Calculations on ZrSi2-type HfGe<sub>2</sub>(001)/rhombohedral InF<sub>3</sub>(01-12) with r2SCAN+rVV10 (remark: this method failed a lab check: work of separation) yield a work of separation per unit area of 1.17 J/m^2.